At the a fit to the RPA's screening (on r2SCAN's bands) level, Ba3GaGeH5 (R3m) shows an inverse screening length of 1.13 Å⁻¹.
According to a fit to the RPA's screening (on r2SCAN's bands), the sodium beryllium phosphide NaBeP (P-6m2) has an inverse screening length of 1.16 Å⁻¹.
According to a fit to the RPA's screening (on r2SCAN's bands), the ytterbium hafnium oxide Yb3Hf2O7 (Cmc21) has an inverse screening length of 1.40 Å⁻¹.
At the a fit to the RPA's screening (on r2SCAN's bands) level, rock-salt muriate of potash shows an inverse screening length of 1.29 Å⁻¹.
According to a fit to the RPA's screening (on r2SCAN's bands), ScHBrCl (P63mc) has an inverse screening length of 1.30 Å⁻¹.
At the a fit to the RPA's screening (on r2SCAN's bands) level, CsAcSiS4 (P212121) shows an inverse screening length of 1.24 Å⁻¹.
At the a fit to the RPA's screening (on r2SCAN's bands) level, Na2GeP2S6 (P312) shows an inverse screening length of 1.20 Å⁻¹.
At the a fit to the RPA's screening (on r2SCAN's bands) level, the thallium beryllium bromide Tl3Be2Br11 (P321) shows an inverse screening length of 1.17 Å⁻¹.
According to a fit to the RPA's screening (on r2SCAN's bands), Sr3Ga2P4 (Pnnm) has an inverse screening length of 1.20 Å⁻¹.
At the a fit to the RPA's screening (on r2SCAN's bands) level, phosphorus(III) chloride (P-1) shows an inverse screening length of 1.26 Å⁻¹.
According to a fit to the RPA's screening (on r2SCAN's bands), the rubidium sodium indium bromide Rb2NaInBr6 (Fm-3m) has an inverse screening length of 1.18 Å⁻¹.
According to a fit to the RPA's screening (on r2SCAN's bands), ordered ThSe0.5S1.5 (Pmc21) has an inverse screening length of 1.35 Å⁻¹.
According to a fit to the RPA's screening (on r2SCAN's bands), ordered GeSe0.5S0.5 (P21/m) has an inverse screening length of 1.24 Å⁻¹.
At the a fit to the RPA's screening (on r2SCAN's bands) level, chalcopyrite copper aluminium disulphide (I-42d) shows an inverse screening length of 1.29 Å⁻¹.
At the a fit to the RPA's screening (on r2SCAN's bands) level, the rubidium yttrium magnesium fluoride RbYMgF6 (F-43m) shows an inverse screening length of 1.42 Å⁻¹.
At the a fit to the RPA's screening (on r2SCAN's bands) level, the potassium magnesium hydride K2MgH4 (I4/mmm) shows an inverse screening length of 1.19 Å⁻¹.